{"formula": "YNi₂ (100) (Fd3̄m) grown on ZnS (100) (F4̄3m)", "xc": "r²SCAN+rVV10", "minimum interfacial distance [angstrom]": 2.19, "interfacial dipole [eV]": -3.24}
{"formula": "CuAl₂ (211) (I4/mcm) grown on ScAl₃N₄ (010) (Cm) [wurtzite (11-20)]", "xc": "r²SCAN+rVV10", "minimum interfacial distance [angstrom]": 1.84, "interfacial dipole [eV]": 1.23}
{"formula": "Mg (101̄0) (P6₃/mmc) grown on GeAsSe (001) (Pnna)", "xc": "r²SCAN+rVV10", "minimum interfacial distance [angstrom]": 2.51, "interfacial dipole [eV]": -1.02}
{"formula": "LaTaO₄ (001) (P2₁/c) grown on SiO₂ (101̄0) (P3₂21)", "xc": "r²SCAN+rVV10", "minimum interfacial distance [angstrom]": 1.60}
{"formula": "Cu (111) (Fm3̄m) grown on CaSe (100) (Fm3̄m)", "xc": "r²SCAN+rVV10", "minimum interfacial distance [angstrom]": 2.52, "interfacial dipole [eV]": 1.94}
{"formula": "Sn (110) (I4₁/amd) grown on BaZrN₂ (001) (P4/nmm)", "xc": "r²SCAN+rVV10", "minimum interfacial distance [angstrom]": 2.24, "interfacial dipole [eV]": 3.55}
{"formula": "Ca (100) (Fm3̄m) grown on PtP₂ (100) (Pa3̄)", "xc": "r²SCAN+rVV10", "minimum interfacial distance [angstrom]": 2.69, "interfacial dipole [eV]": -2.70}
{"formula": "Pb (111) (Fm3̄m) grown on ZnTiO₃ (0001) (R3̄), coincidence cell 3", "xc": "r²SCAN+rVV10", "minimum interfacial distance [angstrom]": 2.46, "interfacial dipole [eV]": -0.482}